Calculated properties

When BiNiCrO5 (space group P-1) is calculated with r²SCAN, the Curie temperature is 100 K, the spin wave stiffness is 255 meV Å² and the exchange stiffness is 0.98 pJ/m.
When monoclinic NiTi2Te4 (space group C2/m, No. 12) is calculated with r²SCAN, the Curie temperature is 127 K.
We ran r2SCAN+U on Sr3EuHf4O12 (space group Pm) and found that its Curie temperature is 0.69 K, its mean field temperature is 1.7 K, its Curie Weiss temperature is 1.7 K and its magnon bandwidth is 0.25 meV.
We ran r²SCAN on monoclinic Ag3PtCl2F6 (space group C2/m, No. 12) and found that its Curie temperature is 7.0 K, its mean field temperature is 24 K and its Curie Weiss temperature is 8.5 K.